{"formula": "In₂AsP", "sg": "No. 115", "xc": "PBE+D3(BJ)", "remark": "doubtful", "modulus of elasticity (Hill average) [GPa]": 72.58}